crystal  space group  system  functional  DOS within ~0.4 eV of E$_{F}$ [states/eV per atom]  energy measured from that of the P$\bar{4}$m2 ordering with an unlike-pair fraction of 100% [meV/atom]
ZrTiPd$_{2}$Si$_{2}$  P$\bar{4}$m2, #115  P$\bar{4}$m2 site ordering, fraction of unlike pairs = 67%  r2SCAN  0.754  430.1